Within r2SCAN, BeCu2Br2Cl2 (Fmm2) is found to have a volume per atom of 21.9 A^3/atom. Within PBEsol, In2AlNSb2 (I-4m2) is found to have a volume per atom of 25.3 A^3/atom. Within r2SCAN+rVV10, manganese molybdenum fluoride (MnMoF6) (R-3) is found to have a net magnetization of 0.88 Bohr magnetons per atom. Within r2SCAN, the Ca-In-Ga compound CaInGa2 (Cmcm) is found to have a calculated electronic band gap of 0.00 eV.